First-principles data

When Lu3Y (space group #194) is calculated with r²SCAN, the largest atomic magnetic moment is 0.39 μ_B, the μ0M is 0.23 T, the magnitude of the spin polarisation P at the Fermi energy is 7 % and the min(E_non-FM) − EFM is 10 meV per magnetic atom.